First-principles data

AlIn2NAs2 (space group No. 44), +2.4% shear strain between [001] and [010] | DFT (r2SCAN) | density of states within about 0.2 eV of the Fermi energy 0.047 states/eV per atom | strain energy 1.670 meV per atom | shearing stress 1.044 GPa